1. ZnO2 (Pa-3): DFT-PBEsol volume 9.7 Å³/atom
2. cubic Ba2ScFeO6 (Fm-3m): DFT-r2SCAN net moment 0.30 μB/atom
3. trigonal Pb3S2Te (P-3m1): evGW0@r2SCAN calculated band gap 0.84 eV
4. Mn2CoGe (F-43m), at 16 GPa: DFT-PBEsol density of states within about 0.2 eV of the Fermi level 0.802 states/eV per atom, mean Fermi velocity 1.300 10⁵ m/s, spin polarisation near the Fermi level 97.23 %, largest spin moment on one atom 2.429 μB